We ran r2SCAN on Au1 Cu1 Se4 (P2/c) and found that its interband threshold energy E<sub>ib</sub> is 0.49 eV, its absorptance averaged over the solar spectrum in the opaque limit is 55 %, its VLT (10 nm film) is 35 %, its spectral width of the indefinite-permittivity range is 0.00 eV and its average interband ε₂ between 800 and 2500 nm is 18.